Calculated properties

PBEsol gives VTiNbN₃ [I4mm] a resistivity times mean free path, ρλ (along c) of 9.650 10⁻¹⁶ Ω m².
PET-OMAD-S (machine-learned potential) predicts that Sc₂AlC₂ [I4/mmm] has a shear modulus (Hill average) of 98.00 GPa, a Young's modulus (Hill average) of 233.7 GPa, an elastic constant C11 of 240.6 GPa, an elastic constant C12 of 74.62 GPa, an elastic constant C13 of 47.35 GPa and an elastic constant C33 of 324.9 GPa.